DFT results

## ordered In₀.₅Al₀.₅O (R3̄m), interstitial Ni
r²SCAN results
change in cell volume induced by one extra nickel atom: 18.2 Å^3
change in total cell magnetisation on addition of one nickel atom: 0.00 Bohr magnetons

## orthorhombic trizirconium tetranitride, interstitial Ni
r²SCAN results
change in cell volume induced by one extra nickel atom: 6.5 Å^3
change in total cell magnetisation on addition of one nickel atom: 1.03 Bohr magnetons

## gadolinium gallium garnet (GGG), interstitial Ni
r²SCAN results
change in cell volume induced by one extra nickel atom: 16.2 Å^3
change in total cell magnetisation on addition of one nickel atom: 0.00 Bohr magnetons

## ScNiP (scandium nickel phosphide) (Pnma), native Ni interstitial
r²SCAN results
change in cell volume induced by one extra nickel atom: 14.9 Å^3
change in total cell magnetisation on addition of one nickel atom: 0.00 Bohr magnetons

## intermetallic Fe₂Pt (I4₁/amd), interstitial Ni
r²SCAN results
change in cell volume induced by one extra nickel atom: 10.6 Å^3
change in total cell magnetisation on addition of one nickel atom: 0.19 Bohr magnetons

## Pd5Al2Si (Pbam), interstitial Ni
r²SCAN results
change in cell volume induced by one extra nickel atom: 26.1 Å^3
change in total cell magnetisation on addition of one nickel atom: 0.00 Bohr magnetons

## NiRuS₄ (nickel ruthenium sulfide) (P2₁/c), native Ni interstitial
r²SCAN results
change in cell volume induced by one extra nickel atom: 13.3 Å^3
change in total cell magnetisation on addition of one nickel atom: 0.00 Bohr magnetons

## Fe₅B₂ (iron boride) (Cmmm), interstitial Ni
r²SCAN results
remark: with one B atom pushed out of its site
change in cell volume induced by one extra nickel atom: 15.2 Å^3